DFT results

1. zinc blende BeTe, biaxial ε∥ = +1.6%, (001) plane: DFT (PBEsol) volume 22 Å³/atom